[HSE06] amorphous ZrO2 on amorphous SiO2, Zr atom (bonded to 5 O at 1.94 to 2.24 Å and 1 Si at 2.88 Å; 2.0 Å from the defect's centre; 1.3 Å into the amorphous ZrO2 from the interface) at an O vacancy (charge 0; 0.3 Å into the amorphous ZrO2 from the interface) in a stack (remark: one small model of the interface): ground-state IAO charge of Zr = 1.47 e